* fragmentation of surface-bound AlH(CH3)2 into AlH(CH3) and CH3 adsorbates on Al-terminated RuAl(100) after preadsorption of 13.0 × 10¹⁴ F atoms/cm², A = 1.07 nm²: rev-vdW-DF2 (remark: the barrier may be too high, as the path starts above the reactants' lowest state; the saddle has no imaginary mode on a rigid slab; the surface itself rearranges; the layer rearranges into a higher form than its reference, and a lower one may exist; the saddle is mainly another motion than the bond's breaking) Al-C distance in the transition state (breaking bond) 3.13 Å, net Bader charge on the adsorbate in the transition state 0.27 e, zero-point correction to the forward barrier 0.05 eV
* AlH(CH3)2* → AlH(CH3)* + CH3* over RhAl(110) terminated by Al and Rh, PF3 precoverage 3.0 nm⁻², A = 1.01 nm²: rev-vdW-DF2 (remark: the layer rearranges into a higher form than its reference, and a lower one may exist) Al-C distance in the transition state (breaking bond) 2.64 Å, magnitude of the transition state's imaginary frequency (rigid slab) 101 cm-1, net Bader charge on the adsorbate in the transition state 0.28 e, zero-point correction to the forward barrier -0.01 eV
* Al(acac)(CH3)(ads) → Al(acac)(ads) + CH3(ads) on Pt(111), acac: acetylacetonate: rev-vdW-DF2 Al-C distance in the transition state (breaking bond) 2.65 Å, magnitude of the transition state's imaginary frequency (rigid slab) 73 cm-1, net Bader charge on the adsorbate in the transition state 1.29 e, zero-point correction to the forward barrier -0.01 eV
* reaction Al(CH3)3* → Al(CH3)2* + CH3* on Al-terminated γ-TiAl(110) precovered with 4.4 N(CH3)2 per nm², A = 1.37 nm²: rev-vdW-DF2 (remark: the saddle has no imaginary mode on a rigid slab; the layer rearranges into a higher form than its reference, and a lower one may exist) Al-C distance in the transition state (breaking bond) 2.41 Å, net Bader charge on the adsorbate in the transition state -0.11 e, zero-point correction to the forward barrier 0.05 eV